formula & system & method & remark & Bader charge of the attacked Nb [e] & Bader charge of the leaving O [e] & Bader charge of the molecule's S [e] & Bader charge of the transferred H [e] \\
\hline
Nb$_{2}$O$_{5}$ (amorphous) & reaction Nb-O + H2S → Nb-SH + H-O of one molecule with one Nb-O bond, at one 3.39 Å bond picked for a low transition state, with the attacked Nb bonded to 5 O, and the leaving O to 2 Nb at angles of 113° and 134° to the bond, with the molecule beside it, before it reacts & r²SCAN+rVV10 & a learned potential made the glass; other bonds change too & 2.75 & -1.09 & -0.06 & 0.00 \\